Calculated properties

compound & case & method & remark & thermochemical threshold energy at 0 K [eV] \\
\hline
gas-phase dissociative ionization e⁻ + BCl(NMe2) → BCl + NMe2⁺ (rearranged) + 2 e⁻ & - & ωB97M-V//ωB97X-D3(BJ) & not checked against measurements & 9.31 \\
gas-phase dissociative electron attachment e⁻ + Co(acac)(C4H6) → Co(C4H6) + acac⁻ & acac: acetylacetonato, ligand: butadiene & ωB97M-V//ωB97X-D3(BJ) & not checked against measurements; spin-contaminated; a ground state's spin is unsure & 1.73 \\
gas-phase dissociative electron attachment e⁻ + RhH(chd) → Rh(chd)⁻ + H & chd: 1,3-cyclohexadiene & CCSD(T)//ωB97X-D3(BJ) & not checked against measurements; some of this molecule's thresholds have a large triples correction & 2.53 \\
gas-phase dissociative ionization e⁻ + VHEt3 → VHEt2 + C2H5⁺ + 2 e⁻ & - & r²SCAN-D4//ωB97X-D3(BJ) & not checked against measurements & 10.09 \\
gas-phase dissociative electron attachment e⁻ + Co(EtCp)(OH) → Co(EtCp)⁻ + OH & - & PBE0-D3(BJ)//ωB97X-D3(BJ) & not checked against measurements & 3.40 \\
gas-phase dissociative ionization e⁻ + PtCl2(PMe3) → PtCl(PMe3)⁺ + Cl + 2 e⁻ & - & ωB97M-V//ωB97X-D3(BJ) & not checked against measurements & 10.97 \\
the gas-phase dissociative electron attachment e⁻ + HfCp(OMe) → HfCp + OCH3⁻ & - & CCSD(T)//ωB97X-D3(BJ) & not checked against measurements; spin-contaminated & 3.70 \\
gas-phase ion-pair formation e⁻ + TePhCl → TeCl⁻ + Ph⁺ + e⁻ & - & r²SCAN-D4//ωB97X-D3(BJ) & not checked against measurements & 8.49 \\
gas-phase ion-pair formation e⁻ + Cu(nacnac)(PF3) → Cu(nacnac)⁺ + PF3⁻ + e⁻ & nacnac: N,N'-dimethyl-2,4-pentanediiminato & PBE0-D3(BJ)//ωB97X-D3(BJ) & not checked against measurements & 8.15 \\
gas-phase dissociative ionization e⁻ + AsH(NEtMe)2 → As(NEtMe)2 + H⁺ + 2 e⁻ & - & ωB97M-V//ωB97X-D3(BJ) & not checked against measurements & 16.32 \\
the gas-phase dissociative electron attachment e⁻ + Hf(SiH3)(NMe2)3 → Hf(SiH3)(NMe2)2 + NMe2⁻ & - & ωB97M-V//ωB97X-D3(BJ) & not checked against measurements & 3.96 \\
gas-phase ion-pair formation e⁻ + SiBr(NMe2)3 → SiBr(NMe2)2⁻ + NMe2⁺ (rearranged) + e⁻ & - & B2GP-PLYP-D3(BJ)//ωB97X-D3(BJ) & not checked against measurements & 8.18 \\